Simulation summary

r²SCAN+rVV10 with HSE06 band edges run on I4/mmm In(001) on P42/mnm MgTa2O6(100) (remark: this method failed a lab check: a barrier's change between two metals on one substrate) finished: electron barrier = 0.274 eV, hole barrier = 4.17 eV